Simulation summary

We ran r²SCAN+D3(BJ) on Al substituting for Ga in LiGaSi (F-43m) (1 in 16) and found that its calculated width of the largest electronic gap close to E_F is 0.289 eV and its calculated highest occupied to lowest unoccupied eigenvalue gap is 0.289 eV.